Calculated properties

At the r²SCAN level, Mn_i migration in iridium monosilicide (IrSi) (space group Pnma) (short axis b, intermediate axis a, long axis c) shows a Bader charge of Mn (in the lowest state) of 0.50 e, a magnetic moment of Mn (in the lowest state) of 2.57 μB, a relaxation volume (in the lowest state) of 14.7 Å³, a shortest Mn-Si distance (in the lowest state) of 2.26 Å and a shortest Mn-Ir distance (in the lowest state) of 2.50 Å.
At the r²SCAN level, Mn on Ir's site in IrO2 (space group P42/mnm) shows a Bader charge of Mn of 1.98 e, a magnetic moment of Mn of 2.69 μB, a relaxation volume of -4.1 Å³ and a shortest Mn-O distance of 1.92 Å.